Crystal; Symmetry; Case; Functional; Remark; Result
molybdenum; Im3̄m; ordered alloy with Ni on 1 of 16 Mo sites, uncharged Mo₁₅Ni ordered cell, symmetry Pm-3m, pulled along [100] under uniaxial stress; r²SCAN; -; "strain perpendicular to both the pulling direction and [010] at 12.5% axial extension -3.7 %; strain perpendicular to both the pulling direction and [010] at 13.8% axial extension -4.2 %; strain perpendicular to both the pulling direction and [010] at 15% axial extension -4.8 %"
AlN; P63mc; ordered alloy with Te on 1 of 8 N sites, wurtzite structure, neutral Al8N7Te cell of symmetry P3m1, in tension along [0001], other stresses relaxed; r²SCAN; the structure may change to another form before the highest stress; "ε_trans along [21̄1̄0] at ε_axial = +9.4% -1.2 %; ε_trans along [21̄1̄0] at ε_axial = +10% -0.8 %; ε_trans along [21̄1̄0] at ε_axial = +12.5% -1.1 %; ε_trans along [21̄1̄0] at ε_axial = +15% -1.3 %; ε_trans along [21̄1̄0] at ε_axial = +17.5% -1.5 %; ε_trans along [21̄1̄0] at ε_axial = +19% -1.6 %"
diplatinum silicide; I4/mmm; stretched along [001], otherwise unconstrained; r²SCAN; past the first instability in r2SCAN; strain perpendicular to both the pulling direction and [100] at 47.5% axial extension -7.3 %
beryllium oxide; P6₃mc; hexagonal wurtzite, tensile loading parallel to [21̄1̄0], cell otherwise free to deform; r²SCAN; past the first instability in r2SCAN; "strain perpendicular to both the pulling direction and [0001] at 22.5% axial extension -6.3 %; strain perpendicular to both the pulling direction and [0001] at 25% axial extension -7.1 %; strain perpendicular to both the pulling direction and [0001] at 27.5% axial extension -8.0 %; strain perpendicular to both the pulling direction and [0001] at 30% axial extension -9.0 %; strain perpendicular to both the pulling direction and [0001] at 32.5% axial extension -10.1 %"